Calculated properties

| formula | case | functional | remark | result |
|---|---|---|---|---|
| amorphous Al2O3 with 7.2 OH per nm² | Mo(CO)6 adsorbed on a full inhibitor layer of trichloro(propyl)silane (bound by Si(nPr)Cl3 + H* → SiC3H7Cl2* + HCl; 2.7 per nm²), 1.11 nm² cell, gas at 10 Pa | transition-state theory on rev-vdW-DF2//r2SCAN+rVV10 | not checked against measurements; one patch of a glass that a learned potential made; the slab has a lower form; with estimated vibrations | log10 of the equilibrium fractional coverage by the intact molecule at 250 °C, ignoring reactions -7.5 |
| methylated amorphous SiO2 (a model of SiOCH), with 2.8 Si-CH3 and 1.4 OH per nm² | imidazole adsorbed, 1.45 nm² cell, gas at 10 Pa | transition-state theory on ωB97M-V//r2SCAN+rVV10 | not checked against measurements; one patch of a glass that a learned potential made; the slab may have a lower form | log10 of the equilibrium fractional coverage by the intact molecule at 250 °C, ignoring reactions -3.7 |
| clean NiAl(110) | H2 adsorbed, cell footprint 0.92 nm², gas pressure set to 10 Pa | transition-state theory on optB88-vdW//r2SCAN+rVV10 | not checked against measurements | log10 of the equilibrium fractional coverage by the intact molecule at 250 °C, ignoring reactions -11.6 |
| pristine W(110) | bis(ethylcyclopentadienyl)ruthenium adsorbed on a full inhibitor layer of ethanol (bound by EtOH → C2H5O* + ½ H2; 6.7 per nm²), cell footprint 1.48 nm², gas pressure set to 10 Pa | transition-state theory on r2SCAN+rVV10 | not checked against measurements; with estimated vibrations | log10 of the equilibrium fractional coverage by the intact molecule at 250 °C, ignoring reactions -8.9 |
| bare TiN(100) | bis(ethylcyclopentadienyl)ruthenium adsorbed on a full inhibitor layer of benzenethiol (bound by PhSH → C6H5S* + ½ H2; 2.8 per nm²), less one molecule per cell,, 1.78 nm² cell, gas at 10 Pa | transition-state theory on optB88-vdW//r2SCAN+rVV10 | not checked against measurements; its electronic state is in doubt; with estimated vibrations | log10 of the equilibrium fractional coverage by the intact molecule at 250 °C, ignoring reactions -4.8 |
| amorphous HfO2 with 6.7 OH per 100 Å² of surface | tetrakis(dimethylamido)hafnium adsorbed on a full inhibitor layer of methanethiol (bound by MeSH + OH* → CH3S* + H2O; 3.3 per nm²), cell footprint 1.19 nm², gas pressure set to 10 Pa | transition-state theory on ωB97M-V//r2SCAN+rVV10 | not checked against measurements; one patch of a glass that a learned potential made; with estimated vibrations | log10 of the equilibrium fractional coverage by the intact molecule at 250 °C, ignoring reactions -10.0 |
| Cu2O(100) with 5.6 bridging OH per 100 Å² (model for the native oxide on copper) | bis(cyclopentadienyl)cobalt adsorbed, cell footprint 1.43 nm², gas pressure set to 10 Pa | transition-state theory on rev-vdW-DF2//r2SCAN+rVV10 | not checked against measurements | log10 of the equilibrium fractional coverage by the intact molecule at 250 °C, ignoring reactions -7.8 |
| non-crystalline Si3N4 with 4.3 surface NH2 and 4.3 surface NH per square nanometer | MoO2Cl2 adsorbed on a full inhibitor layer of benzotriazole (bound by benzotriazole + NH2* → C6H4N3* + NH3; 3.4 per nm²), less one molecule per cell,, cell footprint 1.16 nm², gas pressure set to 10 Pa | transition-state theory on r2SCAN+rVV10 | not checked against measurements; one patch of a glass that a learned potential made; the slab has a lower form; with estimated vibrations | log10 of the equilibrium fractional coverage by the intact molecule at 400 °C, ignoring reactions -5.2 |
| amorphous Ta2O5 with 4.7 OH per 100 Å² of surface | HfCl4 adsorbed on a full inhibitor layer of acetic acid (bound by AcOH + OH* → C2H3O2* + H2O; 3.9 per nm²), less one molecule per cell,, cell footprint 1.27 nm², gas pressure set to 10 Pa | transition-state theory on ωB97M-V//r2SCAN+rVV10 | not checked against measurements; one patch of a glass that a learned potential made; the slab has a lower form; with estimated vibrations | log10 of the equilibrium fractional coverage by the intact molecule at 250 °C, ignoring reactions 0.0 |
| pristine Mo(110) | MoO2Cl2 adsorbed on a full inhibitor layer of pivalic acid (bound by tBuCOOH → C5H9O* + O* + ½ H2; 2.6 per nm²), less one molecule per cell,, cell footprint 1.54 nm², gas pressure set to 10 Pa | transition-state theory on rev-vdW-DF2//r2SCAN+rVV10 | not checked against measurements; with estimated vibrations | log10 of the equilibrium fractional coverage by the intact molecule at 400 °C, ignoring reactions 0.0 |
| bare Cu(111) | tetrakis(dimethylamido)hafnium adsorbed on a full inhibitor layer of pyrrole (bound by pyrrole → C4H4N* + ½ H2; 4.0 per nm²), less one molecule per cell,, 1.48 nm² cell, gas at 10 Pa | transition-state theory on rev-vdW-DF2//r2SCAN+rVV10 | not checked against measurements; the inhibitors move aside, over an unknown barrier; with estimated vibrations | log10 of the equilibrium fractional coverage by the intact molecule at 250 °C, ignoring reactions -10.0 |
| bare Ge(100), with buckled dimers (p(2×2)) | GeH4 adsorbed, 1.28 nm² cell, gas at 10 Pa | transition-state theory on HSE06-D3(BJ)//r2SCAN+rVV10 | not checked against measurements | log10 of the equilibrium fractional coverage by the intact molecule at 250 °C, ignoring reactions -6.1 |
| pristine Co(0001) | bis(cyclopentadienyl)dihydridomolybdenum adsorbed, cell footprint 0.84 nm², gas pressure set to 10 Pa | transition-state theory on r2SCAN+rVV10 | crowded by its periodic images; the adsorbed molecule has a nearly broken bond | log10 of the equilibrium fractional coverage by the intact molecule at 250 °C, ignoring reactions 0.0 |
| amorphous MoO3 with 4.1 OH per nm² (a model of molybdenum's native oxide) | MoO2Cl2 adsorbed on a full inhibitor layer of butanethiol (bound by BuSH + OH* → C4H9S* + H2O; 4.1 per nm²), 1.46 nm² cell, gas at 10 Pa | transition-state theory on rev-vdW-DF2//r2SCAN+rVV10 | not checked against measurements; one patch of a glass that a learned potential made; with estimated vibrations | log10 of the equilibrium fractional coverage by the intact molecule at 400 °C, ignoring reactions -9.5 |
| Si(100)-(2×1), with one Cl on each dimer atom | SiH4 adsorbed, 1.18 nm² cell, gas at 10 Pa | transition-state theory on optB88-vdW//r2SCAN+rVV10 | not checked against measurements | log10 of the equilibrium fractional coverage by the intact molecule at 250 °C, ignoring reactions -7.6 |
| pristine Ru(0001) | MoO2Cl2 adsorbed on a full inhibitor layer of 3-hexyne (bound by hexyne → C6H9* + ½ H2; 3.2 per nm²), cell footprint 1.57 nm², gas pressure set to 10 Pa | transition-state theory on optB88-vdW//r2SCAN+rVV10 | not checked against measurements; with estimated vibrations | log10 of the equilibrium fractional coverage by the intact molecule at 400 °C, ignoring reactions -8.0 |
| hydroxylated monoclinic ZrO2(-111), with 4.5 bridging OH per nm² | tetrakis(dimethylamido)hafnium adsorbed on a full inhibitor layer of butylphosphonic acid (bound by BuPO3H2 + OH* → PC4H10O3* + H2O; 4.5 per nm²), less one molecule per cell,, 1.33 nm² cell, gas at 10 Pa | transition-state theory on r2SCAN+rVV10 | not checked against measurements; the reference layer relaxed to a lower form; with estimated vibrations | log10 of the equilibrium fractional coverage by the intact molecule at 250 °C, ignoring reactions -8.1 |
| amorphous TiO2 with 4.1 OH per 100 Å² of surface | tricarbonyl(trimethylenemethane)ruthenium adsorbed on a full inhibitor layer of bis(dimethylamino)dimethylsilane (bound by SiMe2(NMe2)2 + H* → SiC4H12N* + C2H7N; 2.0 per nm²), cell footprint 1.46 nm², gas pressure set to 10 Pa | transition-state theory on r2SCAN+rVV10 | not checked against measurements; one patch of a glass that a learned potential made; with estimated vibrations | log10 of the equilibrium fractional coverage by the intact molecule at 250 °C, ignoring reactions -8.5 |
| amorphous Si2N2O with 1.7 NH2, 3.4 OH and 3.4 NH per nm² | (tert-butyl)phosphine adsorbed, 1.18 nm² cell, gas at 10 Pa | transition-state theory on rev-vdW-DF2//r2SCAN+rVV10 | not checked against measurements; one patch of a glass that a learned potential made; the slab has a lower form | log10 of the equilibrium fractional coverage by the intact molecule at 250 °C, ignoring reactions -8.2 |